Computed values

With r²SCAN on HSE06 geometries, we obtain for a nitrogen–vacancy defect pair (N_O–Va_Al) in theta-Al₂O₃ (charge -3, spin 1/2, on the Al site with 4 O at a mean 1.77 Å and the O site with 3 Al at a mean 1.83 Å, about Cs symmetry, nucleus: Al with 6 O at 1.84 to 1.97 Å, part of the defect, 3.87 Å from the atom with the most spin) a quadrupole coupling constant CQ(²⁷Al) of 4.90 MHz and an atomic spin population (Voronoi partitioning) of 0.000 electrons. Calculations on a lone H ad-atom on Pt(100) with DFT-PBEsol (remark: not checked against measurements) yield an Ead, free-atom reference (negative for exothermic adsorption) of -3.172 eV. Calculations on an N vacancy (charge -1; 4.0 Å into the amorphous Si3N4 from the interface at the N face (000-1) of Al0.25Ga0.75N; nearest its centre are Si at 1.3 Å, Si at 2.1 Å and N at 2.3 Å) in a stack of polar-oriented Al₀.₂₅Ga₀.₇₅N with Si₃N₄ overlayers with PBEsol on HSE06 geometries (remark: atoms' shifts narrowly missed their lab check; one small model of the interface; a bond of the stack has broken) yield a defect-induced Si 2p BE shift in the initial-state approximation (one atom, 1.3 Å from the defect center) of -0.06 eV, a defect-induced Si 2p BE shift in the initial-state approximation (one atom, 2.1 Å from the defect center) of -0.50 eV, a defect-induced ΔEB(N 1s) (initial state, one atom 2.3 Å from the defect center, lower of 2 distinct values there) of -0.40 eV, a defect-induced chemical shift of the nitrogen 1s binding energy (initial state, one atom, higher-valued of 2 environments at 2.3 Å from the defect centre) of -0.20 eV, a defect-induced N 1s BE shift in the initial-state approximation (one atom, 2.6 Å from the defect center) of -0.29 eV and a defect-induced N 1s BE shift in the initial-state approximation (one atom, 2.7 Å from the defect center) of -0.27 eV. With r²SCAN ΔSCF on r²SCAN+rVV10 geometries, we obtain for a surface Hf atom (bonded to 5 F and O, and to N of the adsorbate; 1.7 Å below the adsorbate-free surface's top heavy atom) beside intact adsorbed N2H4 on amorphous HfO2 with 6.7 F per nm² (coverage 0.84 per nm²) (remark: its lab check passed, but had no case like this; one small patch, and a learned potential made the glass; the surface is metastable, as it has a lower form; a bond of the surface opens; less sure for a transition metal in a compound) a ΔBE(Hf 4f7/2) vs. the substrate peak of 1.34 eV, an initial-state part of BE(Hf 4f7/2) − BE(substrate Hf 4f7/2) of 0.76 eV and a Hf 4f7/2 XPS shift due to final-state effects, measured from the substrate's own peak of 0.58 eV.